DFT results

gaseous SiH2(nBu), name: butyldihydridosilicon
functional: r²SCAN-D4//ωB97X-D3(BJ)
remark: not checked against measurements
IP_vert: 7.96 eV
IE_ad: 6.73 eV
E(neutral) − E(anion) with both at the neutral equilibrium geometry: 0.48 eV
vertical detachment energy of the anion: 1.55 eV

gaseous ZrH2F, name: fluorodihydridozirconium
functional: PBE0-D3(BJ)//ωB97X-D3(BJ)
remark: not checked against measurements
IP_vert: 7.86 eV
IE_ad: 7.54 eV
E(neutral) − E(anion) with both at the neutral equilibrium geometry: 0.59 eV

gaseous C2F5COF, name: pentafluoropropionyl fluoride
functional: ωB97M-V//ωB97X-D3(BJ)
IP_vert: 12.69 eV
IE_ad: 12.02 eV
adiabatic electron affinity: 0.66 eV

gaseous Ni(C2H4)(CO)2, name: dicarbonyl(ethylene)nickel
functional: ωB97M-V//ωB97X-D3(BJ)
remark: not checked against measurements; the double hybrid and the other functionals disagree
IP_vert: 7.89 eV
IE_ad: 7.36 eV

gaseous NH3, name: ammonia
functional: PBE0-D3(BJ)//ωB97X-D3(BJ)
IP_vert: 10.77 eV
IE_ad: 10.02 eV

gaseous TaOF2, name: difluorooxotantalum
functional: B2GP-PLYP-D3(BJ)//ωB97X-D3(BJ)
remark: not checked against measurements
IP_vert: 9.44 eV
IE_ad: 8.93 eV
E(neutral) − E(anion) with both at the neutral equilibrium geometry: 1.76 eV
adiabatic electron affinity: 1.80 eV
vertical detachment energy of the anion: 1.86 eV

gaseous In(OAc)2, name: bis(acetato)indium
functional: B2GP-PLYP-D3(BJ)//ωB97X-D3(BJ)
remark: not checked against measurements
IP_vert: 8.14 eV
IE_ad: 6.92 eV
E(neutral) − E(anion) with both at the neutral equilibrium geometry: 1.83 eV
adiabatic electron affinity: 2.68 eV
vertical detachment energy of the anion: 3.43 eV

gaseous P(tBu), name: (tert-butyl)phosphorus
functional: ωB97M-V//ωB97X-D3(BJ)
remark: not checked against measurements
IP_vert: 8.53 eV
E(neutral) − E(anion) with both at the neutral equilibrium geometry: 0.77 eV
adiabatic electron affinity: 0.87 eV
vertical detachment energy of the anion: 0.88 eV

gaseous RhOBr2, name: dibromooxorhodium
functional: ωB97M-V//ωB97X-D3(BJ)
remark: not checked against measurements
IP_vert: 10.19 eV
IE_ad: 10.14 eV
adiabatic electron affinity: 3.66 eV
vertical detachment energy of the anion: 4.27 eV

gaseous NbO(NH2)2, name: diamidooxoniobium
functional: r²SCAN-D4//ωB97X-D3(BJ)
remark: not checked against measurements
IP_vert: 7.24 eV
IE_ad: 6.95 eV
E(neutral) − E(anion) with both at the neutral equilibrium geometry: 0.35 eV
adiabatic electron affinity: 0.45 eV
vertical detachment energy of the anion: 0.44 eV

gaseous GeH3(OH), name: hydroxygermane
functional: B2GP-PLYP-D3(BJ)//ωB97X-D3(BJ)
remark: not checked against measurements
IP_vert: 11.22 eV
IE_ad: 10.74 eV

gaseous Cu(OtBu), name: (tert-butoxo)copper
functional: ωB97M-V//ωB97X-D3(BJ)
remark: not checked against measurements
IP_vert: 8.23 eV
IE_ad: 8.03 eV
E(neutral) − E(anion) with both at the neutral equilibrium geometry: 0.95 eV
adiabatic electron affinity: 1.04 eV
vertical detachment energy of the anion: 1.14 eV

gaseous GeHEt, name: ethylhydridogermanium
functional: r²SCAN-D4//ωB97X-D3(BJ)
remark: not checked against measurements
IP_vert: 8.45 eV
IE_ad: 8.04 eV
E(neutral) − E(anion) with both at the neutral equilibrium geometry: 0.93 eV
adiabatic electron affinity: 1.01 eV
vertical detachment energy of the anion: 1.05 eV

gaseous BMe2(NHtBu), name: (tert-butylamino)dimethylborane
functional: PBE0-D3(BJ)//ωB97X-D3(BJ)
IP_vert: 9.08 eV

gaseous Mg(EtCp), name: (ethylcyclopentadienyl)magnesium
functional: ωB97M-V//ωB97X-D3(BJ)
remark: not checked against measurements
IP_vert: 6.49 eV
IE_ad: 6.28 eV
E(neutral) − E(anion) with both at the neutral equilibrium geometry: 0.80 eV
adiabatic electron affinity: 1.14 eV
vertical detachment energy of the anion: 1.37 eV

gaseous SrS, name: strontium monosulfide
functional: r²SCAN-D4//ωB97X-D3(BJ)
remark: not checked against measurements
IP_vert: 6.67 eV
IE_ad: 6.43 eV
E(neutral) − E(anion) with both at the neutral equilibrium geometry: 1.06 eV
adiabatic electron affinity: 1.15 eV
vertical detachment energy of the anion: 1.17 eV

gaseous Ru(EtCp)Et(CO)2, name: dicarbonyl(ethyl)(ethylcyclopentadienyl)ruthenium
functional: r²SCAN-D4//ωB97X-D3(BJ)
remark: not checked against measurements
IP_vert: 7.81 eV
IE_ad: 7.45 eV
adiabatic electron affinity: 0.39 eV
vertical detachment energy of the anion: 1.16 eV

gaseous PbO, name: lead monoxide
functional: ωB97M-V//ωB97X-D3(BJ)
remark: not checked against measurements; unsure, as CCSD(T) disagrees
IP_vert: 9.29 eV
IE_ad: 8.97 eV

gaseous AlH(nPr), name: hydrido(propyl)aluminium
functional: PBE0-D3(BJ)//ωB97X-D3(BJ)
remark: not checked against measurements
IP_vert: 7.20 eV
E(neutral) − E(anion) with both at the neutral equilibrium geometry: 0.49 eV
adiabatic electron affinity: 0.91 eV
vertical detachment energy of the anion: 1.15 eV

gaseous NiCpF, name: (cyclopentadienyl)fluoronickel
functional: ωB97M-V//ωB97X-D3(BJ)
remark: not checked against measurements; spin-contaminated
IP_vert: 9.02 eV
IE_ad: 8.74 eV

gaseous AlH2(OSiMe3), name: dihydrido(trimethylsiloxo)aluminium
functional: B2GP-PLYP-D3(BJ)//ωB97X-D3(BJ)
remark: not checked against measurements
IP_vert: 10.01 eV
IE_ad: 9.09 eV
adiabatic electron affinity: 0.15 eV
vertical detachment energy of the anion: 1.11 eV

gaseous NbF2Cl2, name: dichlorodifluoroniobium
functional: r²SCAN-D4//ωB97X-D3(BJ)
remark: not checked against measurements
IP_vert: 8.12 eV
IE_ad: 7.81 eV
E(neutral) − E(anion) with both at the neutral equilibrium geometry: 1.11 eV

gaseous Hf(NMe2)4, name: tetrakis(dimethylamido)hafnium (TDMAH)
functional: B2GP-PLYP-D3(BJ)//ωB97X-D3(BJ)
remark: not checked against measurements
IP_vert: 7.54 eV
IE_ad: 6.89 eV

gaseous GeMe3(OH), name: hydroxytrimethylgermane
functional: PBE0-D3(BJ)//ωB97X-D3(BJ)
remark: not checked against measurements
IP_vert: 9.64 eV
IE_ad: 9.01 eV